DFT results

Compound, Space group, Functional, Remark, net magnetization [Bohr magnetons per atom]
Al2FeLaO6, "I-42m, tetragonal", WC, not the ground state, 0.50